DFT results

With PBEsol on HSE06 geometries, we obtain for a carbon–titanium defect pair (C_{O}–Ti_{Zr}) in baddeleyite (ZrO2) (charge +1, spin 1/2, on the O site with 3 Zr at a mean 2.09 Å, about C1 symmetry, nucleus: Zr with 7 O at 2.03 to 2.38 Å, 3.16 Å from the atom with the most spin) (remark: hardly checked against measurements for such a metal; this charge is never the stable one; the isotropic part is numerically unsure by about 3 MHz; the isotropic part lacks core polarization) an isotropic component of the ⁹¹Zr hyperfine tensor of -10.6 MHz.